Computed values

We ran GGA-PBEsol on KNa2TlCl4 [P2/m] and found that its ε$_s$ is 8.9.